First-principles data

Compound & Space group & Theory & Remark & Calculated bandgap energy [eV] & experiment \\
\hline
YFe3Ni2 & P6/mmm & PBE & - & 0.00 & - \\
iron silicon sulfide & Fd-3m & r²SCAN & - & 0.29 & Fe2SiS4 (Pnma): band gap = 1.54 eV (direct) \\
Pr10Si6O20(CN2)N4 & P1 & HSE06 & 4f levels left out & 4.83 & - \\
CaLuCrO4 & Pc & r2SCAN+U & - & 3.09 & - \\
HgCdS2 & P3m1 & r2SCAN+rVV10 & - & 0.56 & - \\
CuSbF5 & P21 & r²SCAN & - & 1.71 & - \\
CaCrSiO5 & C2/c & HSE06 & - & 1.58 & - \\
CuAlPN3 & C2221 & DD-r2SCANH with spin-orbit coupling & - & 3.47 & - \\